DFT results

At the r²SCAN level, CuPt-ordered GaAs$_{0.5}$Sb$_{0.5}$ (remark: doubtful: it includes the strain energy of another functional's geometry) shows an enthalpy of formation of -0.3 eV atom⁻¹.

According to GGA-PBEsol, TaNbP2 (Imm2) (+1% biaxial strain in the (001) plane) has a strain energy of 3.624 meV per atom and an average of the two in-plane principal stresses (tension taken as positive) of 3.910 GPa.

At the rev-vdW-DF2 level, MgGeSn$_4$O$_6$ (P4mm, #99) (at a pressure of 4.5 GPa) shows a cell parameter a of 3.808 Å, a lattice constant c of 12.49 Å, a theoretical density of 6.122 g cm⁻³, a mean distance to the closest neighbouring atom of 2.131 Å, a minimum distance from O to its nearest neighbors of 1.964 Å and a first-shell O bond distance (max.) of 2.243 Å.

At the GGA-PBE level, ordered In$_{0.4}$Ga$_{0.6}$As (R3m, #160) (-2% biaxial strain parallel to (0001)) shows a lattice strain perpendicular to the (0001) planes of 0.999 %.

According to PW91+U, a freestanding sheet of NiBr$_2$ (remark: without LO-TO splitting) has a maximum zone-center phonon frequency (no LO-TO splitting) of 226 cm-1.

At the PBE+D3(BJ) level, TaMoSe$_4$ (P$\bar{6}$m2, #187) shows an enthalpy of formation of -0.7 eV atom⁻¹.

Measurements on Ta (Im-3m) find a band gap of 0 eV (a metal, no gap). According to r²SCAN, β-Ta (P4$_2$/mnm, #136) has a calculated band gap of 0.0 eV.

At the PET-OMAD-S (machine-learned potential) level, YSc$_3$GaN$_5$ (Cm, #8) shows a B$_0$ of 175 GPa.